Calculated properties

- reaction Rh(hfac)(CO)2* → Rh(CO)2* + hfac* on Rh(111) precovered with 0.6 hfac per nm², 1.57 nm² cell, hfac: hexafluoroacetylacetonate: harmonic transition-state theory on RPBE//rev-vdW-DF2 (remark: the saddle is mainly another motion than the bond's breaking; may be too fast, as any rise to the separated fragments isn't counted) 200 °C forward rate constant, log10(k/s⁻¹) 4.1, 300 °C forward rate constant, log10(k/s⁻¹) 5.7, 400 °C forward rate constant, log10(k/s⁻¹) 6.8, log10 of the reactive sticking coefficient at 300 °C, neglecting site blocking by the layer -14.6